| crystal | case | theory | remark | result |
|---|---|---|---|---|
| aqueous cleavage of the Si-O bond of SiF3-OAs(OH)2 (a cluster model of arsenic-doped oxide) by F⁻ | 3 additional explicit water molecules, 1 M etchant, associative mechanism | ωB97M-V/SMD//B3LYP-D4 | this method missed its lab check | Gibbs energy barrier at 25 °C (largest rise from the reactants or any minimum reached first) 39.9 kJ/mol; log10 of the Eyring rate per bond in s⁻¹ (25 °C, 1 mol/L of etchant) 5.8 |
| aqueous-phase B–O bond scission by HF + H3O⁺ in the B2O3 model cluster B(OH)2-OB(OH)2 | 3 extra explicit H2O, [preassociated etchant] = 1 M, associative mechanism | ωB97M-V/C-PCM//B3LYP-D4 | this method missed its lab check | Gibbs energy barrier at 25 °C (largest rise from the reactants or any minimum reached first) 54.9 kJ/mol; log10 of the Eyring rate per bond in s⁻¹ (25 °C, 1 mol/L of preassociated etchant) 3.2 |
| Si-Si bond scission by HF(aq) in SiH(GeH3)(SiH3)-SiH3 (a molecular model of SiGe) | 3 additional explicit water molecules, 1 M etchant, associative mechanism | LC-ωPBE-D3(BJ)/SMD//B3LYP-D4 | this method missed its lab check | Gibbs energy barrier at 25 °C (largest rise from the reactants or any minimum reached first) 134.1 kJ/mol; log10 of the Eyring rate per bond in s⁻¹ (25 °C, 1 mol/L of etchant) -10.7 |
| the aqueous cleavage of the Si-O bond of Si(OSiH3)2(OH)-OSiH3 (a cluster model of SiO2) by HF with acetic acid | 3 further explicit waters, etchant at 1 mol/L, its parts already together, an alternative to the lowest path found, associative path | LC-ωPBE-D3(BJ)/SMD//B3LYP-D4 | this method missed its lab check | Gibbs energy barrier at 25 °C (largest rise from the reactants or any minimum reached first) 55.3 kJ/mol |
| aqueous cleavage of the Si-F bond of Si(OSiH3)(OH)2-F (a cluster model of fluorinated SiO2) by acid hydrolysis with H3O⁺ | associative alternative to the lowest reaction path identified, at 1 M etchant with 3 more explicit waters | PBE0-D3(BJ)/SMD//B3LYP-D4 | this method missed its lab check; probably too high, as the hydronium must stay beside the bond | Gibbs energy barrier at 25 °C (largest rise from the reactants or any minimum reached first) 102.4 kJ/mol |
| Si–H cleavage reaction of SiHF2-H with HF2⁻ in water | 3 additional explicit water molecules, 1 M etchant, associative mechanism | DLPNO-CCSD(T)/CBS//B3LYP-D4 plus ωB97M-V/SMD solvation | this method missed its lab check | Gibbs energy barrier at 25 °C (largest rise from the reactants or any minimum reached first) 47.4 kJ/mol; log10 of the Eyring rate per bond in s⁻¹ (25 °C, 1 mol/L of etchant) 4.5 |
| aqueous cleavage of the Si-O bond of Si(CH(CH3)2)(OH)2-OSiH3 (a cluster model of a low-k film or a silane's monolayer) by acid hydrolysis with H3O⁺ | 3 additional explicit water molecules, 1 M etchant, associative mechanism | ωB97M-V/C-PCM//B3LYP-D4 | this method missed its lab check; probably too high, as the hydronium must stay beside the bond | Gibbs energy barrier at 25 °C (largest rise from the reactants or any minimum reached first) 97.1 kJ/mol; log10 of the Eyring rate per bond in s⁻¹ (25 °C, 1 mol/L of etchant) -4.2 |
| reaction SiH2(OH)-Si(SiH3)3 + F⁻ (Si-Si cleavage, aqueous, Si cluster model) | 3 additional explicit water molecules, 1 M etchant, associative mechanism | PBE0-D3(BJ)/SMD//B3LYP-D4 | this method missed its lab check; B3LYP-D4 and ωB97M-V disagree, so the saddle may be misplaced | Gibbs energy barrier at 25 °C (largest rise from the reactants or any minimum reached first) 49.4 kJ/mol; log10 of the Eyring rate per bond in s⁻¹ (25 °C, 1 mol/L of etchant) 4.1 |
| aqueous Si–Si bond cleavage in SiH(SiH3)(OH)-SiH3 (a cluster model of silicon) by H2O with the assistance of H3PO4 | 3 additional explicit water molecules, 1 M etchant, associative mechanism | r2SCAN-D4/SMD//B3LYP-D4 | this method missed its lab check | Gibbs energy barrier at 25 °C (largest rise from the reactants or any minimum reached first) 101.4 kJ/mol; log10 of the Eyring rate per bond in s⁻¹ (25 °C, 1 mol/L of etchant) -5.0 |
| Si–O bond cleavage in the silicon oxynitride cluster model Si(NH2)2(OH)-OSiH3 by HF2⁻ in aqueous solution | associative alternative to the lowest reaction path identified, at 1 M etchant with 3 more explicit waters | PBE0-D3(BJ)/SMD//B3LYP-D4 | this method missed its lab check | Gibbs energy barrier at 25 °C (largest rise from the reactants or any minimum reached first) 78.3 kJ/mol |
| Al-Sb bond breaking by OH⁻(aq) in AlSb modeled as an Al(OH)2(H2O)-SbH2 cluster | 3 additional explicit water molecules, 1 M etchant, hydrolysis | ωB97M-V/C-PCM//B3LYP-D4 | this method missed its lab check; the metal has fewer neighbors than in many solids, so may react far more easily than its film; the metal may hold too few waters; ωB97M-V's barriers on metals are below measured ones | Gibbs energy barrier at 25 °C (largest rise from the reactants or any minimum reached first) 11.8 kJ/mol; log10 of the Eyring rate per bond in s⁻¹ (25 °C, 1 mol/L of etchant) 10.7 |
| the aqueous cleavage of the Ga-N bond of GaCl2(H2O)-NH2 (a cluster model of GaN) by acid hydrolysis with H3O⁺ | 3 further explicit waters, etchant at 1 mol/L, hydrolysis | r2SCAN-D4/SMD//B3LYP-D4 | this method missed its lab check; the metal has fewer neighbors than in many solids, so may react far more easily than its film; the metal may hold too few waters; ωB97M-V's barriers on metals are below measured ones | Gibbs energy barrier at 25 °C (largest rise from the reactants or any minimum reached first) 57.3 kJ/mol; log10 of the Eyring rate per bond in s⁻¹ (25 °C, 1 mol/L of etchant) 2.8 |
| aqueous cleavage of the Si-O bond of SiF-O at a corner of the cage Si4O6, whose other corners bear H (a cluster model of SiO2) by H3PO4 | associative alternative to the lowest reaction path identified, at 1 M etchant with 3 more explicit waters | r2SCAN-D4/SMD//B3LYP-D4 | this method missed its lab check | Gibbs energy barrier at 25 °C (largest rise from the reactants or any minimum reached first) 32.5 kJ/mol |
| aqueous oxidation of the Si-Si bond of SiF-Si across the dimer of a nine-atom cage cut from Si(100) and capped with H (a cluster model of silicon) by HO2⁻ | reactants plus 3 explicit H2O, etchant conc. 1 M, multistep oxidative route | r2SCAN-D4/SMD//B3LYP-D4 | this method missed its lab check | Gibbs energy barrier at 25 °C (largest rise from the reactants or any minimum reached first, even off the path) 45.5 kJ/mol; log10 of the Eyring rate per bond in s⁻¹ (25 °C, 1 mol/L of etchant) 4.8 |
| the aqueous cleavage of the Si-H bond of Si(OH)-H on an edge of a ten-atom cage cut from silicon and capped with H, as on a (100) face (a cluster model of silicon) by F⁻ | 3 further explicit waters, etchant at 1 mol/L, associative path | PBE0-D3(BJ)/SMD//B3LYP-D4 | this method missed its lab check | Gibbs energy barrier at 25 °C (largest rise from the reactants or any minimum reached first) 80.1 kJ/mol; log10 of the Eyring rate per bond in s⁻¹ (25 °C, 1 mol/L of etchant) -1.2 |
| Si–H oxidation in Si(GeH3)3–H (SiGe cluster model) by H2O2(aq) | microsolvated by 3 additional waters, etchant at 1 mol L⁻¹, alternative to the lowest-energy path found, oxidation in a single step | PBE0-D3(BJ)/SMD//B3LYP-D4 | this method missed its lab check | Gibbs energy barrier at 25 °C (largest rise from the reactants or any minimum reached first) 136.3 kJ/mol |